Computed values

## Nb₃WRh₄Ni₈ (I4/mmm)
MACE-MPA-0 (machine-learned potential) results
polycrystalline shear modulus in the Voigt-Reuss-Hill approximation: 114.1 GPa
polycrystalline Young's modulus (Hill): 297.6 GPa
ω_max(Γ) of the simulation cell: 244.5 cm^-1
ΔH_mix relative to WRhNi₂ (P4/mmm) and NbRhNi₂ (P4/mmm): -13.75 meV atom⁻¹
ν_VRH: 0.304
longitudinal wave velocity of the polycrystalline aggregate: 6.204 km s⁻¹

## Ru₆CuIr₂Co₆ (Cm)
PET-OMat-S (machine-learned potential) results
remark: not the ground state
polycrystalline shear modulus in the Voigt-Reuss-Hill approximation: 129.2 GPa
polycrystalline Young's modulus (Hill): 321.7 GPa
ω_max(Γ) of the simulation cell: 242.7 cm^-1
ΔH_mix relative to Ru₂IrCo₂ (R3m) and Ru₂CuCo₂ (R3m): 3.955 meV atom⁻¹
ν_VRH: 0.245
longitudinal wave velocity of the polycrystalline aggregate: 5.582 km s⁻¹

## Pd₇Al₃ (C2/m)
MEAM (force field) results
polycrystalline shear modulus in the Voigt-Reuss-Hill approximation: 55.50 GPa
polycrystalline Young's modulus (Hill): 150.2 GPa
ν_VRH: 0.353
longitudinal wave velocity of the polycrystalline aggregate: 4.963 km s⁻¹
transverse wave speed cT in a polycrystalline solid: 2.362 km s⁻¹
Debye temperature from elastic constants: 329.9 K

## CoNiZnGe (F4̄3m)
MACE-MPA-0 (machine-learned potential) results
polycrystalline shear modulus in the Voigt-Reuss-Hill approximation: 37.93 GPa
polycrystalline Young's modulus (Hill): 105.8 GPa
c11: 186.6 GPa
c12: 156.5 GPa
c44: 69.19 GPa
ν_VRH: 0.394